M06-SX predicts that silver tantalate (AgTaO₃) (No. 12) has a calculated energy band gap of 3.69 eV.